Simulation summary

At the r²SCAN+U+rVV10 level, SrPbMnCl₆ (P3̄1c, No. 163) shows a minimum manganese–chlorine bond distance d_min of 2.55 Å, a minimum strontium–chlorine bond distance d_min of 2.87 Å and a minimum lead–chlorine bond distance d_min of 2.90 Å.